transition-state theory on r²SCAN+rVV10 predicts that the reaction Si2H6(g) → SiH3* + SiH3* (dissociative adsorption) at two top atoms that surface each other across a trough (bare Si and bare Si) on otherwise H-covered Si(110) (1.25 nm² cell) (remark: this method missed its lab check on barriers; a barrierless path may exist) has a log10 of the reaction rate per free site in s⁻¹ from the gas at 1 Torr and 400 °C of 0.3, a log10 of the reaction rate per free site in s⁻¹ from the gas at 1 Torr and 600 °C of 0.9, a log10 of the reaction rate per free site in s⁻¹ from the gas at 1 Torr and 800 °C of 1.3, a log10 of the reaction rate per free site in s⁻¹ from the gas at 1 Torr and 1000 °C of 1.6, a log10 of the rate coefficient in s⁻¹ for crossing the barrier out of the adsorbed state at 400 °C of 7.9 and a log10 of the rate coefficient in s⁻¹ for crossing the barrier out of the adsorbed state at 600 °C of 8.7.
transition-state theory on HSE06-D3(BJ)//r²SCAN+rVV10 with a ωB97M-V cluster correction predicts that the etch step (*O)3SiF + MeOH(g) → (*O)2SiF(OCH3) + *OH (MeOH breaking the Si-O back bond) on α-cristobalite SiO2(101) with 4.9 single silanols per nm² (1.63 nm² cell) (remark: r2SCAN+rVV10 missed its lab check on barriers; a higher saddle may lie on the way) has a log10 of the reaction rate per free site in s⁻¹ from the gas phase at 1 Torr and 250 °C of -7.4, a log10 of the reaction rate per free site in s⁻¹ from the gas phase at 1 Torr and 600 °C of -3.7, a common logarithm of the rate coefficient in s⁻¹ for crossing the barrier from the adsorbed state at 25 °C of -14.1, a common logarithm of the rate coefficient in s⁻¹ for crossing the barrier from the adsorbed state at 250 °C of -2.8 and a common logarithm of the rate coefficient in s⁻¹ for crossing the barrier from the adsorbed state at 600 °C of 3.1.